We ran DFT (r2SCAN) on the La-Rh-Pd-Sn compound La2Rh3PdSn2 (space group P3m1) and found that its reflectance (450 nm) is 48 %, its reflectance (550 nm) is 50 %, its reflectance (633 nm) is 52 % and its reflectance (650 nm) is 52 %.

We ran DFT (r2SCAN) on the Tm-Ru compound Tm5Ru2 (space group C2/c) and found that its reflectance (450 nm) is 54 %, its reflectance (550 nm) is 53 %, its reflectance (633 nm) is 52 % and its reflectance (650 nm) is 53 %.

When the Sc-Mg-Pd-Sn compound Sc2MgPd4Sn (space group R-3m) is calculated with DFT (r2SCAN), the reflectance (450 nm) is 35 %, the reflectance (550 nm) is 33 %, the reflectance (633 nm) is 50 % and the reflectance (650 nm) is 54 %.

We ran DFT (r2SCAN) on HfFe4Ga (space group F-43m) and found that its reflectance (450 nm) is 50 %, its reflectance (550 nm) is 55 %, its reflectance (633 nm) is 55 % and its reflectance (650 nm) is 55 %.

When Sr2PtCu (space group P21/m) is calculated with DFT (r2SCAN), the reflectance (450 nm) is 41 %, the reflectance (550 nm) is 46 %, the reflectance (633 nm) is 50 % and the reflectance (650 nm) is 49 %.

When the Ru-Rh compound RuRh3 (space group P4/mmm) is calculated with DFT (r2SCAN), the reflectance (450 nm) is 77 %, the reflectance (550 nm) is 81 %, the reflectance (633 nm) is 81 % and the reflectance (650 nm) is 81 %.

We ran DFT (r2SCAN) on Pd3Au2Zn2 (space group C2/m) and found that its reflectance (450 nm) is 53 %, its reflectance (550 nm) is 56 %, its reflectance (633 nm) is 57 % and its reflectance (650 nm) is 57 %.

We ran DFT (r2SCAN) on the Mn-Ni-Cu compound MnNi2Cu (space group P4/mmm) and found that its reflectance (450 nm) is 60 %, its reflectance (550 nm) is 62 %, its reflectance (633 nm) is 64 % and its reflectance (650 nm) is 63 %.

When Fr2KZnF6 (francium potassium zinc fluoride) (space group Fm-3m) is calculated with DFT (r2SCAN), the reflectance (450 nm) is 16 %, the reflectance (550 nm) is 16 %, the reflectance (633 nm) is 8 % and the reflectance (650 nm) is 8 %.

We ran DFT (r2SCAN) on Hf2ZrNiIr2Al3 (space group Amm2) and found that its reflectance (450 nm) is 54 %, its reflectance (550 nm) is 52 %, its reflectance (633 nm) is 51 % and its reflectance (650 nm) is 52 %.

We ran DFT (r2SCAN) on ZrRhPdGa (space group I-4m2) and found that its reflectance (450 nm) is 52 %, its reflectance (550 nm) is 54 %, its reflectance (633 nm) is 52 % and its reflectance (650 nm) is 52 %.

When Sc8P3Te3Se (space group R-3m) is calculated with DFT (r2SCAN), the reflectance (450 nm) is 31 %, the reflectance (550 nm) is 31 %, the reflectance (633 nm) is 34 % and the reflectance (650 nm) is 34 %.

We ran DFT (r2SCAN) on the Sr-Sn compound Sr2Sn3 (space group P4/mbm) and found that its reflectance (450 nm) is 41 %, its reflectance (550 nm) is 55 %, its reflectance (633 nm) is 57 % and its reflectance (650 nm) is 57 %.

We ran DFT (r2SCAN) on the Ni-Rh-In compound NiRhIn2 (space group P4/mmm) and found that its reflectance (450 nm) is 38 %, its reflectance (550 nm) is 44 %, its reflectance (633 nm) is 47 % and its reflectance (650 nm) is 48 %.

We ran DFT (r2SCAN) on the Sc-Nb-Al compound ScNb2Al4 (space group I4/mmm) and found that its reflectance (450 nm) is 52 %, its reflectance (550 nm) is 50 %, its reflectance (633 nm) is 49 % and its reflectance (650 nm) is 49 %.

When ScPd4 (space group Imma) is calculated with DFT (r2SCAN), the reflectance (450 nm) is 56 %, the reflectance (550 nm) is 58 %, the reflectance (633 nm) is 58 % and the reflectance (650 nm) is 58 %.

We ran DFT (r2SCAN) on LaNiAs (lanthanum nickel arsenide) (space group I4_1md) and found that its reflectance (450 nm) is 36 %, its reflectance (550 nm) is 43 %, its reflectance (633 nm) is 47 % and its reflectance (650 nm) is 48 %.

We ran DFT (r2SCAN) on LaY2Pd9 (space group P4/mmm) and found that its reflectance (450 nm) is 56 %, its reflectance (550 nm) is 49 %, its reflectance (633 nm) is 44 % and its reflectance (650 nm) is 43 %.

When Ti2TaPd8 (space group C2/m) is calculated with DFT (r2SCAN), the reflectance (450 nm) is 54 %, the reflectance (550 nm) is 55 %, the reflectance (633 nm) is 55 % and the reflectance (650 nm) is 54 %.

We ran DFT (r2SCAN) on the Th-In compound Th3In5 (space group Cmcm) and found that its reflectance (450 nm) is 58 %, its reflectance (550 nm) is 59 %, its reflectance (633 nm) is 58 % and its reflectance (650 nm) is 58 %.

We ran DFT (r2SCAN) on the Ca-Cu-Al compound CaCuAl (space group P-62m) and found that its reflectance (450 nm) is 48 %, its reflectance (550 nm) is 64 %, its reflectance (633 nm) is 55 % and its reflectance (650 nm) is 57 %.

We ran DFT (r2SCAN) on the Nb-V-Mn compound Nb3VMn2 (space group P4/mmm) and found that its reflectance (450 nm) is 58 %, its reflectance (550 nm) is 59 %, its reflectance (633 nm) is 60 % and its reflectance (650 nm) is 60 %.

We ran DFT (r2SCAN) on Sr2Ir4GaGe3 (strontium iridium gallium germanide) (space group P-4m2) and found that its reflectance (450 nm) is 53 %, its reflectance (550 nm) is 50 %, its reflectance (633 nm) is 57 % and its reflectance (650 nm) is 57 %.

When the Ba-Rh-Ag compound Ba2RhAg (space group P2_1/m) is calculated with DFT (r2SCAN), the reflectance (450 nm) is 51 %, the reflectance (550 nm) is 48 %, the reflectance (633 nm) is 49 % and the reflectance (650 nm) is 49 %.